[ωB97X-D3(BJ)] gaseous HfCl3(O2CH)⁺, doublet, cation of: trichloro(formato)hafnium: shortest Hf–Cl bond length (central atom to ligand) = 2.268 Å, longest centre–ligand distance r_max(Hf–Cl) = 2.425 Å, distance between the central Hf atom and a coordinating O atom = 2.110 Å, θ_min(Cl–Hf–Cl) = 66 deg, largest ∠Cl–Hf–Cl = 114 deg, smallest angle between Hf–Cl and Hf–O bonds at the same Hf atom = 98 deg
[ωB97X-D3(BJ)] gaseous HfCl4(PMe3)⁻, doublet, anion of: tetrachloro(trimethylphosphine)hafnium: shortest Hf–Cl bond length (central atom to ligand) = 2.439 Å, longest centre–ligand distance r_max(Hf–Cl) = 2.479 Å, d(Hf–P) = 2.661 Å, θ_min(Cl–Hf–Cl) = 93 deg, largest ∠Cl–Hf–Cl = 152 deg, smallest angle between Hf–Cl and Hf–P bonds at the same Hf atom = 79 deg
[ωB97X-D3(BJ)] gaseous HfCl4(NMe3), name: tetrachloro(trimethylamine)hafnium: shortest Hf–Cl bond length (central atom to ligand) = 2.346 Å, longest centre–ligand distance r_max(Hf–Cl) = 2.356 Å, d(Hf–N) = 2.451 Å, θ_min(Cl–Hf–Cl) = 95 deg, largest ∠Cl–Hf–Cl = 119 deg, smallest angle between Hf–Cl and Hf–N bonds at the same Hf atom = 84 deg
[ωB97X-D3(BJ)] gaseous HfCl3(SMe), name: trichloro(methanethiolato)hafnium: shortest Hf–Cl bond length (central atom to ligand) = 2.317 Å, longest centre–ligand distance r_max(Hf–Cl) = 2.333 Å, d(Hf–S) = 2.372 Å, θ_Cl-Hf-Cl = 110 deg, smallest angle between Hf–Cl and Hf–S bonds at the same Hf atom = 107 deg, largest Cl–Hf–S bond angle = 110 deg